First-principles data

Compound  Symmetry  System  Functional  Result
Ga3AlO6  Cm  -  GGA-PBEsol  unit cell dimension a 12.15 Å; unit cell dimension b 3.006 Å; c-axis length 5.775 Å
WGeSi  P4/nmm, no. 129  neutral germanium vacancy (V_Ge), supercell of 24 atoms  GGA-PBEsol  average nearest-neighbor outward relaxation at the defect site -0.055 Å; maximum atomic displacement in the host lattice 0.178 Å
ordered Ga0.5Al0.5As  P3m1, no. 156  biaxially strained by -0.8% in the (0001) plane  GGA-PBEsol  calculated largest energy gap near the Fermi level 0.785 eV; calculated electronic gap between occupied and empty levels 0.785 eV
PdGa5  I4/mcm, no. 140  neutral palladium-on-gallium antisite (Pd_Ga) (9-fold site), in the gallium-rich limit, using a cell of 48 atoms  MACE-MPA-0 (machine-learned potential)  defect formation enthalpy ΔH_f 0.65 eV
WTiSe4  Pmma  -  rev-vdW-DF2  density of states within about 0.4 eV of the Fermi energy 0.549 states/eV per atom
ordered GeS0.2Te0.8  Cm, no. 8  (010) surface, slab thickness = 8.3 Å  PET-OMat-S (machine-learned potential)  surface energy per unit area 0.21 J/m2
WMo3Te6S2  Pm, no. 6  -  PW91  m_e* 0.62 mₑ
SiGe7  Amm2  -  HSEsol  calculated electronic gap between occupied and empty levels 0.000 eV